Calculated properties

tetragonal intermetallic SrAuZn2Sn [I4mm], (100) face, 4.4 Å film by DFT-r2SCAN → mean nearest-neighbor separation 2.706 Å, slab thickness d between the centres of the outermost atoms 3.530 Å, minimum interatomic distance 2.572 Å